K2NaCdF6 in I4/m by HSE12s -> density of states N(E) averaged over approximately E_F ± 0.4 eV 0.513 states/eV per atom
BaCaZnSb2 in Cmc2_1, neutral Zn-on-Ca antisite (ZnCa), supercell size: 30 atoms, reference: pure elements by HSE06 (remark: doubtful: it includes the strain energy of another functional's geometry) -> E_f 2.5 eV